Computed values

| Crystal | System | Functional | Remark | Binding energy offset of the titanium 2p3/2 photoemission peak from the substrate's own peak [eV] |
|---|---|---|---|---|
| bare anatase TiO2(101) | surface Ti atom (bonded to 5 O, and to F of the adsorbate; 0.8 Å below the adsorbate-free surface's top heavy atom) beside reacted SiF4 (split into F3Si (on O and Ti) and F (on Ti)), coverage 0.86 per nm² | HSE06 ΔSCF on r2SCAN+rVV10 geometries | its lab check passed, but had no case like this; other products may be lower; less sure for a transition metal in a compound | -0.13 |